Calculated properties

| Formula | Space group | Method | Result |
|---|---|---|---|
| LuMnMoO4 | Imma | r²SCAN+U | formation enthalpy -2.65 eV atom⁻¹ |
| WHfBaO₆ | Pnnm | PET-MAD, harmonic, on a structure that the potential relaxed and DFT didn't | lowest Γ-point optical phonon frequency from a machine-learned potential (negative if imaginary) 40 1/cm; highest zone-centre mode wavenumber from an ML force field neglecting LO/TO splitting 902 1/cm; lowest phonon frequency at cell-doubling wavevectors from a machine-learning potential (negative if imaginary) 26 1/cm; MLIP minimum phonon frequency ω_min (negative if imaginary, otherwise 0) 0 1/cm; upper limit of the phonon spectrum predicted by an ML potential 916 1/cm; ⟨ωph⟩ (ML potential) 338 1/cm |